Computed values

With rMS-RPBEl, we obtain for the (100) face of In2Ag3Ca2 [C2/m] (film 15.3 angstroms in thickness) an average DOS within approximately ±0.2 eV of the Fermi level of 0.559 states/eV per atom.